Q: What does PBEsol give for YNiP$_2$ (#119)?
A: The resistivity at 300 K is 19.9 μΩ cm.

Task: estimate the r2SCAN result for Rh (#194) ((0001) in-plane biaxial strain of -1%).
Answer: resistivity at 300 K 7.3 μΩ cm
Measurements on unstrained Rh (fcc, Fm-3m) find a resistivity of 4.51 μΩ cm (293 K).

Task: estimate the r2SCAN result for Ti$_2$TaSn (#123).
Answer: resistivity at 300 K 29.1 μΩ cm

Task: estimate the PBEsol result for Ca$_2$Au$_3$Ga (#8).
Answer: resistivity at 300 K 27.3 μΩ cm

Q: What does r2SCAN give for Sc3S4 (I4/mmm) (+1.6% biaxial strain in the (100) plane)?
A: The resistivity at 300 K is 30.6 μΩ cm.

Task: estimate the PBEsol result for TaMo3 (Fm-3m).
Answer: resistivity at 300 K 5.8 μΩ cm

Task: estimate the r2SCAN result for RhCu$_4$Al$_3$ (#156).
Answer: resistivity at 300 K 11.9 μΩ cm

Task: estimate the r2SCAN result for WNbRuNi (#47).
Answer: resistivity at 300 K 13.9 μΩ cm

Task: estimate the PBEsol result for PtRh (#123).
Answer: resistivity at 300 K 6.1 μΩ cm

Q: What does PBEsol give for Pt$_3$Pd$_3$Ge$_2$Si (#38)?
A: The resistivity at 300 K is 22.4 μΩ cm.

Q: What does PBEsol give for Ni$_4$BP (#123)?
A: The resistivity at 300 K is 9.3 μΩ cm.

Task: estimate the PBEsol result for Ti$_3$Si (#139).
Answer: resistivity at 300 K 47.2 μΩ cm

Task: estimate the r2SCAN result for Pt$_3$Cd$_2$Cu (#164).
Answer: resistivity at 300 K 7.3 μΩ cm

Q: What does r2SCAN give for MgLaNiSi$_2$ (#119) (lattice fixed to that of MgLaPdSi$_2$)?
A: The resistivity at 300 K is 23.0 μΩ cm.

Q: What does PBEsol give for SrCu$_4$In (#216)?
A: The resistivity at 300 K is 16.6 μΩ cm.

Task: estimate the PBEsol result for WTiSiGe3 (Cm).
Answer: resistivity at 300 K 13.5 μΩ cm

Task: estimate the PBEsol result for ScPdSi (#187).
Answer: resistivity at 300 K 47.6 μΩ cm

Task: estimate the PBEsol result for rutile-type IrO$_2$ (uniaxial strain ∥ [100]: +2%).
Answer: resistivity at 300 K 8.1 μΩ cm
In the lab, unstrained IrO2 (rutile, P42/mnm) shows a resistivity of 49 μΩ cm (300 K).

Task: estimate the PBEsol result for TaNi$_3$Al$_2$ (#123) (lattice fixed to that of TaIr$_3$Al$_2$).
Answer: resistivity at 300 K 26.4 μΩ cm

Task: estimate the r2SCAN result for CaAlSi (#63).
Answer: resistivity at 300 K 22.8 μΩ cm

Q: What does PBEsol give for Hf2RuRh (Fm-3m) (on the lattice of Ti2RuRh)?
A: The resistivity at 300 K is 13.7 μΩ cm.

Q: What does PBEsol give for Pt$_3$Zn (#123)?
A: The resistivity at 300 K is 10.8 μΩ cm.

Q: What does PBEsol give for Nb4CuGaC2 (P-6m2)?
A: The resistivity at 300 K is 68.8 μΩ cm.

Task: estimate the r2SCAN result for Y$_6$Al$_2$O (#225).
Answer: resistivity at 300 K 63.5 μΩ cm